DFT results

[r²SCAN+U] trigonal O8RbUV2 in P-3m1: VB1–VB2 splitting in the spin channel of the VBM = 1.03 eV, separation of the valence-band edges of the two spin channels = 1.06 eV
[r2SCAN] triclinic Mn8WZr3 in P1: Zr 4d electron count per atom (filled states) = 3.3, occupied Zr 4d band center relative to the Fermi level = -1.88 eV, W 5d electron count per atom (filled states) = 5.2, occupied W 5d band center relative to the Fermi level = -1.75 eV, Mn 3d electron count per atom (filled states) = 5.6, occupied Mn 3d band center relative to the Fermi level = -2.90 eV